{"formula": "TlGaAlP3", "sg": "P3m1, No. 156", "case": "fixed InGaAlP3 cell", "xc": "vdW-DF-cx", "theoretical band gap [eV]": 0.57}